| Crystal | Symmetry | Theory | Result |
|---|---|---|---|
| SrAg$_9$Bi$_2$ | R$\bar{3}$m | DFT-r2SCAN | electron occupation of the 4d subshell per silver atom 9.9; normalized first moment of the occupied Ag 4d projected density of states about E$_F$ -4.78 eV; electron occupation of the 6s subshell per bismuth atom 2.0; normalized first moment of the occupied Bi 6s projected density of states about E$_F$ -10.83 eV; electron occupation of the 6p subshell per bismuth atom 3.6; normalized first moment of the occupied Bi 6p projected density of states about E$_F$ -2.78 eV |
| Sc$_2$CoAu | P4/mmm | DFT-r2SCAN | calculated band gap including spin-orbit coupling 0.00 eV |
| ScNbMn4 | R3m | DFT-r2SCAN | Sc atomic magnetic moment μ(Sc) -0.33 μ_B; Nb atomic magnetic moment μ(Nb) -1.13 μ_B |
| Pb3O2(TeO3) | Cmc21 | r²SCAN+rVV10 | calculated smallest direct gap 2.72 eV; calculated band gap including spin-orbit coupling 2.68 eV |